First-principles data

* Sn₃Pt₂S₁₀ (C2/m), two-dimensional structure, 1-layer: HSE06+D3(BJ) calculated Eg (direct) 2.595 eV, mh* (harmonic average over directions) 0.574 m_0
* zircon-type YVO₄, vanadium-site Ge (Ge_V), site fraction 1/6: OFR2 total spin magnetic moment of the cell 1 Bohr magnetons, largest on-site spin moment 0.158 Bohr magnetons
* BaTbAgTe₃ (Cmcm), neutral Ag vacancy (VAg), 36 atoms per supercell: PBEsol (remark: not the ground state) mean outward NN displacement Δr around the defect -0.083 angstrom, maximum atomic displacement in the host lattice 0.120 angstrom
* Cd₃HgS₄ (P4̄3m), Cd-site Ag (AgCd), site fraction 1/12: r2SCAN a-axis length 5.885 angstrom, ⟨d⟩ from the doped site to its 4 NNs 2.512 angstrom, volumetric strain based on volume per atom -0.717 %
* Pb₂CdSnTe₄(1 1 0) surface (P4mm), film 15.8 angstroms in thickness: r2SCAN mean nearest-neighbour distance 3.032 angstrom, slab thickness d between the centres of the outermost atoms 13.06 angstrom, shortest interatomic distance d_min 2.893 angstrom
* PdSi₂P₃ (Imm2), P-site C (CP) (next to 2 Pd and 2 Si), site fraction 1/15: PET-OMat-S (machine-learned potential) ΔE_sub 1.7 eV
* NiSi₂P₃ (Imm2): r2SCAN cell volume per atom 17 Å^3/atom
* Ru₅Ni₂(112̄0) surface (R3̄m), film 6.6 angstroms in thickness: vdW-DF2 work function Φ 4.9 eV